Computed values

According to transition-state theory on optB88-vdW//r2SCAN+rVV10, the reaction [C2H5O]* + HfCp(NMe2)3 → NMe2* + [C2H5O]Hf(C5H5)(NMe2)2 (HfCp(NMe2)3 = (cyclopentadienyl)tris(dimethylamido)hafnium) at a full inhibitor layer of ethanol (bound by EtOH → C2H5O* + ½ H2; 5.7 per nm²) on bare Ru(0001) surface (1.57 nm² cell, gas at 10 Pa) (remark: not checked against measurements; a lower path may exist; an inhibitor lifts off the surface, over an unknown barrier; from a constrained structure, not a true saddle; with estimated vibrations) has a log10 of net reaction events per site per second at 150 °C, disregarding competing reactions of -16.8, a log10 of net reaction events per site per second at 250 °C, disregarding competing reactions of -14.9 and a log10 of net reaction events per site per second at 350 °C, disregarding competing reactions of -13.6.
According to r2SCAN + harmonic transition-state theory, near-interface trivalent silicon (two Si back bonds, one O back bond), HfO2/SiO2 bilayer on Si(001) (0.5 Å into the Si from interface 4, the lower (001) face of Si against SiO2, total charge 0, reaction: Si-H + H2O → Si-OH + H2) (remark: one path at one site in one model; more than one step, with one saddle converged; only H's modes are counted; no tunnelling; not checked against measurements) has a deuterium kinetic isotope effect (k_H/k_D) on the forward rate constant at 125 °C of 4.0 and a deuterium kinetic isotope effect (k_H/k_D) on the forward rate constant at 400 °C of 2.5.
At the r2SCAN + spin-orbit coupling + Boltzmann transport with a constant mean free path level, hexagonal AuYGe (P6_3mc) (r2SCAN structure) (remark: not checked against measurements) shows an orbital MR (B ⊥ I, Bλ = 100 T nm, three-axis average) of 3.0 %, an orbital MR (B ⊥ I, Bλ = 1000 T nm, three-axis average) of 120 %, a longitudinal Lorentz-force magnetoresistance Δρ/ρ_0 (three-axis mean, B × mean free path = 100 T nm) of 0.47 % and a longitudinal Lorentz-force magnetoresistance Δρ/ρ_0 (three-axis mean, B × mean free path = 1000 T nm) of 8.1 %.
At the r2SCAN+rVV10 level, a slab model of the tetragonal HfO2 (101) surface (P42/nmc, free-standing, 6 cation layers) (indexed on a 3.6 × 3.6 × 5.2 Å cell, bare, doped with 2 La for Hf and 1 O vacancy per 45 Å² cell, dopants in the second cation layer) (remark: not checked against measurements; the doped film is only metastable; the k-mesh can miss a band edge) shows an ionisation potential of the dopant-side surface of 5.78 eV, an IE (face away from the dopants) of 7.15 eV, an electron affinity E_ea of the film face nearer the dopant atoms of 2.13 eV, a χ (surface far from the dopants) of 3.50 eV and a calculated bandgap energy (counting any surface states) of 3.65 eV.